Simulation summary

At the DFT-r2SCAN level, Cu3Ag4 (C2/m) shows an electronic density of states near the Fermi level (within about 0.2 eV) of 0.269 states/eV per atom.
At the MVS level, a nanosheet of AgS2 (Fmmm) (3L) shows an electronic density of states near the Fermi level (within about 0.2 eV) of 0.114 states/eV per atom.
According to WC, a (110)-cut slab of Cd2Sr (around 11 Å in thickness) has an electronic density of states near the Fermi level (within about 0.2 eV) of 0.744 states/eV per atom.
At the DFT-PBEsol level, the (010) surface of Sc6Au5Ga (Cmmm) (7.1 Å film) (remark: doubtful) shows an electronic density of states near the Fermi level (within about 0.2 eV) of 0.897 states/eV per atom.
According to rev-vdW-DF2, Ga2PtMgSr (100) (Imm2) (6.5 Å thick layer) has an electronic density of states near the Fermi level (within about 0.2 eV) of 0.611 states/eV per atom.
According to HISS, Al5Pd6 (001) (Immm) (12.9 Å thick layer) has an electronic density of states near the Fermi level (within about 0.2 eV) of 0.298 states/eV per atom.
According to optB88-vdW, AlZnAuSc (110) (F-43m) (11.4 Å thick layer) has an electronic density of states near the Fermi level (within about 0.2 eV) of 0.425 states/eV per atom.
According to MS0, the (100) surface of NbRhNi (Amm2) (5.8 Å film) has an electronic density of states near the Fermi level (within about 0.2 eV) of 0.647 states/eV per atom.
According to DFT-PBEsol, BaGeOsO6 (P312) has an electronic density of states near the Fermi level (within about 0.2 eV) of 0.536 states/eV per atom, a G_Hill of 34.41 GPa, an aggregate Young's modulus Y (VRH) of 91.94 GPa, a c11 of 212.2 GPa, a c12 of 116.4 GPa and a c13 of 50.51 GPa.
At the DFT-HSE06 level, TiAl5 (Cmmm) shows an electronic density of states near the Fermi level (within about 0.2 eV) of 0.550 states/eV per atom.
According to DFT-PBEsol, Al3Ni5 (100) (Pbam) (7.4 Å thick layer) has an electronic density of states near the Fermi level (within about 0.2 eV) of 0.587 states/eV per atom.
At the GAM level, the (010) surface of ZrCuGa (Pnma) (6.2 Å film) shows an electronic density of states near the Fermi level (within about 0.2 eV) of 0.970 states/eV per atom.
At the DFT (LDA) level, a (110)-cut slab of SnPd2Ti (around 9 Å in thickness) shows an electronic density of states near the Fermi level (within about 0.2 eV) of 0.914 states/eV per atom.
According to DFT-PBEsol, IrBa2O4 (100) (I4/mmm) (10.0 Å thick layer) has an electronic density of states near the Fermi level (within about 0.2 eV) of 0.783 states/eV per atom.
According to DFT-HSE06, Ir3B2 (Fdd2) has an electronic density of states near the Fermi level (within about 0.2 eV) of 0.339 states/eV per atom.
According to r2SCAN+SOC, AlAuNiZr (10-10) (P-3m1) (11.0 Å thick layer) has an electronic density of states near the Fermi level (within about 0.2 eV) of 0.594 states/eV per atom.
According to r2SCAN+D3(BJ), NbYSi (100) (P4/nmm) (11.9 Å thick layer) has an electronic density of states near the Fermi level (within about 0.2 eV) of 0.924 states/eV per atom.
At the r2SCAN+rVV10 level, the (10-10) surface of MgFe2 (P63/mmc) (12.4 Å film) shows an electronic density of states near the Fermi level (within about 0.2 eV) of 0.654 states/eV per atom, a spin polarization near the Fermi level of -52.83 % and a largest local spin magnetic moment μ_spin of 3.031 μB.
At the DFT-PBEsol level, InAgRbCl6 (C2) shows an electronic density of states near the Fermi level (within about 0.2 eV) of 0.600 states/eV per atom, a G_Hill of 5.61 GPa, an aggregate Young's modulus Y (VRH) of 14.92 GPa, a νH of 0.329, a polycrystalline longitudinal sound velocity of 2.647 km/s and a polycrystalline transverse sound velocity of 1.337 km/s.
At the DFT-HSE06 level, Al2Y6C (Fm-3m) shows an electronic density of states near the Fermi level (within about 0.2 eV) of 0.610 states/eV per atom.
At the MS0 level, Sn2GaMgBa (I-4m2) shows an electronic density of states near the Fermi level (within about 0.2 eV) of 0.453 states/eV per atom.
At the DFT-PBEsol level, BiSn5Se6 (010) (C2/m) (18.6 Å thick layer) shows an electronic density of states near the Fermi level (within about 0.2 eV) of 0.273 states/eV per atom.
According to HSE12s, a nanosheet of NbZr3S8 (R-3m) (thickness 1 layer) has an electronic density of states near the Fermi level (within about 0.2 eV) of 0.394 states/eV per atom.
According to DFT-PBEsol, AlNbC (110) (P4/nmm) (11.1 Å thick layer) has an electronic density of states near the Fermi level (within about 0.2 eV) of 0.498 states/eV per atom.